DFT results

Formula & System & Method & Remark & Total number of ruptured back bonds in the cell \\
\hline
bare Ag(111) following iodine adsorption, 10.4 × 10¹⁴ cm⁻² I added & 0.86 nm² surface cell & r²SCAN+rVV10 & a rebuilt layer, which a real surface needn't reach & 33 \\
hydroxylated α-Al2O3(0001), with 15.3 bridging OH per nm², after replacing 5.1 OH per nm² by Cl & 1.37 nm² cell & r²SCAN+rVV10 & a rebuilt layer, which a real surface needn't reach & 6 \\